Calculated properties

the reaction CHCHCHCCH* + O* → CHCCHCHC* + OH* on Ru(10-11)
functional: optB88-vdW//rev-vdW-DF2
remark: not checked against measurements
reaction energy with each species adsorbed separately: 0.20 eV

the reaction MoCp(CO)(NO)* → MoCp(NO)* + CO* on Mo(110)
functional: rev-vdW-DF2
remark: this method puts whole depositions too far uphill
reaction energy with each species adsorbed separately: 0.85 eV